Simulation summary

xenotime ErPO₄ / revPBE (remark: the highest polar mode's) / TO phonon wavenumber at the Brillouin zone centre 1001 cm⁻¹
ZnAl₂O₄ spinel / r2SCAN+D3 (remark: the highest polar mode's) / TO phonon wavenumber at the Brillouin zone centre 666 cm⁻¹